Simulation summary

amorphous Ga-Zn oxide (Ga:Zn = 5:1), O atom (neighbours Ga at 1.90 Å (which has 4 O), Ga at 1.95 Å (5 O), Ga at 2.01 Å (5 O), Zn at 2.03 Å (5 O)), defect-free, quenched sample 1 / r2SCAN (remark: not checked against measurements; a learned potential made the glass) / O 1s XPS binding energy shift (initial-state approximation) referenced to the mean of all O sites in the defect-free film: 0.43 eV
InGaZnO4 (amorphous, low density, 5.53 g/cm³), O atom (bonded to 1 Ga and 3 Zn; 4.00 Å from the defect) at interstitial H (charge +1; as a hydroxyl; nearest metals Zn at 2.4 Å, Zn at 2.4 Å, Zn at 2.4 Å, Ga at 2.4 Å and In at 2.7 Å) / r2SCAN (remark: such values missed their lab check; a learned potential made the glass) / oxygen-17 quadrupolar coupling C_Q: 4.06 MHz / asymmetry ηQ of the quadrupole coupling tensor: 0.27
cubic rocksalt (B1) AlN with magnesium and hafnium substituting 25% and 25% of the cations, respectively, fully relaxed Al24Mg12Hf12N48 supercell, one special quasi-random structure / r2SCAN+rVV10 (remark: this method missed its lab check) / energy relative to the wurtzite phase: 12.1 meV per formula unit
SiBr3CH3 adsorbed on Mo/Si-terminated tetragonal MoSi2(110) / rev-vdW-DF2 (remark: this method missed its lab check) / adsorption energy E_ads (negative = bound): -2.29 eV / formation energy w.r.t. CH4(g) + SiH4(g) + HBr(g) + H2(g): -4.54 eV